A surface O atom (bonded to H and Si; accepting an H bond from O, donating an H bond to O; 0.3 Å below the surface's top heavy atom; one of 14 alike) of α-quartz SiO2(0001) with 9.7 geminal silanols per nm² was studied in HSE06 ΔSCF on r²SCAN+rVV10 geometries (remark: its lab check passed, but had no case like this), where its O 1s photoelectron peak position on a vacuum-referenced binding-energy scale calibrated with one experimental line equals 538.30 eV and its ΔBE(O 1s) vs. the substrate peak equals 0.31 eV.
A surface O atom (bonded to Hf, and to Si of the adsorbate; accepting an H bond from O; level with the adsorbate-free surface's top heavy atom) beside the adsorbed product of the step O-H* + SiPh(OMe)3 → O-SiPh(OMe)2* + MeOH on surface-hydroxylated m-HfO$_2$(-111) (2.3 OH_t and 2.3 OH_br per nm²) (adsorbate coverage of 0.76 per nm²) was studied in r²SCAN ΔSCF on r²SCAN+rVV10 geometries (remark: its lab check passed, but had no case like this; the product may have lower forms), where its O 1s XPS binding energy referred to the vacuum level of the surface before adsorption and calibrated to a single measured peak equals 535.18 eV, its ΔBE(O 1s) vs. the substrate peak equals -0.02 eV, its initial-state contribution to the substrate-referenced oxygen 1s binding-energy shift equals -0.58 eV and its O 1s core-level shift from the substrate line (final-state part only) equals 0.56 eV.